Simulation summary

1. N vacancy in a stack of monoclinic HfO2(010) between TiN(001) electrodes with 3.7 more O per nm², in the electrode's outer plane at interface 1, at a site bonded to 5 Ti, 9.4×10¹³ per cm²: LAK (remark: one site in one model; only its sign was checked against measurements) change in the barrier to electrons at the gate electrode (positive when the effective work function goes up) 0.09 eV